First-principles data

Na6Rb3SbAs2O12 (No. 23)
functional: r2SCAN meta-GGA
E_mix (ref. RbNa2SbO4 and RbNa2AsO4, both I-42m): 3.386 meV per atom